Computed values

- Ga5P2As3 [R3m, no. 160], Bi(As) defect (site 2 of 3), 1 out of 12: DFT-PBEsol lattice constant a 3.963 Å, lattice constant c 48.49 Å, mean distance from the doped site to its 4 nearest neighbours 2.606 Å, change in volume per atom 1.778 %
- wurtzite CdTe (10-10), slab thickness = 4.0 Å: DFT-PBE (remark: doubtful: it includes the strain energy of another functional's geometry) surface energy 0.22 J/m²
- orthorhombic PtSi (100), slab thickness = 14.0 Å: PET-OMAD-S (machine-learned potential) surface energy 1.62 J/m²
- zinc-blende GaAs: SCAN calculated smallest direct gap 0.667 eV [experimental value: band gap 1.42 eV (sphalerite, 298 K)]
- Ti, (10-10) thin film, t ≈ 13 Å, outermost Ti atoms replaced with Ta: PW91 density of states within about 0.2 eV of the Fermi level 1.415 states/eV per atom
- K2BiSbO6 [R3, no. 146]: DFT (LDA) elastic Debye temperature 322.8 K
- YTeF (11-20) [R-3m, no. 166], slab thickness = 4.1 Å: DFT-PBEsol ionization potential 5.72 eV
- ZnCd3 [Immm, no. 71]: DFT-PBEsol (remark: doubtful: the cell and its end members may not have kept one structure) energy of mixing from Zn and Cd in the P63/mmc structure 48.39 meV/atom
- CoRuCu2Al8 [I4/mmm]: PET-OMat-S (machine-learned potential) bulk modulus 102 GPa
- Zr4C3N [R-3m, no. 166]: DFT-PBEsol lattice constant a 3.288 Å, lattice constant c 32.15 Å
- cristobalite-type BPO4, substitutional vanadium on the P site, 1 out of 5: DFT-PBEsol substitution energy 0.22 eV
- FeMoSi2 (001) [P2_1, no. 4], slab thickness = 4.7 Å: DFT-PBE net magnetic moment 0.64 μB per atom